Calculated properties

compound & symmetry & case & theory & remark & result & measured \\
\hline
HfRu$_2$B$_2$ & I4/mmm, No. 139 & at 4 GPa & DFT-PBEsol & without LO-TO splitting & highest zone-center phonon 589 cm⁻¹ & - \\
LaRhP & I41md & -2.4% uniaxial strain along [110], other dimensions held & HISS+SOC & - & calculated band gap 0.00 eV & unstrained LaRhP (I41md): band gap = 0 eV (a metal, no gap) \\
Na$_2$BeGeSe$_3$S & P1, No. 1 & - & DFT-r2SCAN & - & electron effective mass 1.76 electron masses & - \\
ruthenium & - & +2% uniaxial strain along [1-100], other dimensions held & DFT-r2SCAN & - & mean distance to the nearest neighbour 2.650 Å; shortest distance from Ru to its first shell of neighbours 2.650 Å; longest distance from Ru to its first shell of neighbours 2.742 Å & - \\
B$_5$N$_3$PAs & Imm2, No. 44 & - & SG4 & - & bulk modulus 254 GPa & - \\
WNi2 & Immm & - & DFT-PBEsol & - & volume 12.0 Å³ per atom & - \\
YZrAs & P4/nmm, No. 129 & - & DFT-HSE06 & - & density of states within about 0.2 eV of the Fermi level 0.714 states/eV per atom; shear modulus (Hill average) 57.31 GPa; Young's modulus (Hill average) 144.2 GPa; elastic constant C11 146.4 GPa; elastic constant C12 90.72 GPa; elastic constant C13 56.19 GPa & - \\
HfNbN & Pmn2$_1$, No. 31 & - & DFT-PBEsol & - & longitudinal speed of sound in a polycrystal 5.980 km/s; transverse speed of sound in a polycrystal 3.412 km/s; elastic Debye temperature 468.4 K & - \\